Simulation summary

According to rSCAN, Ti6BSi2 (space group P-62m) has a density of states within about 0.4 eV of the Fermi level of 0.640 states/eV per atom.
According to r2SCAN, CoNiSi4 (space group P4/mmm) (remark: doubtful: it includes the strain energy of another functional's geometry) has a formation energy of -0.4 eV/atom.
According to r²SCAN+D3(BJ), a free-standing 2D crystal of ordered In0.5Ga0.5S (2L, θ = 180°, S atop S) has a theoretical band gap of 1.9 eV.
At the PBEsol level, ZnSnSe2 (space group Pm) (remark: doubtful: the gap is so narrow that the bands may be crossed or inverted) shows a theoretical band gap of 0.1 eV.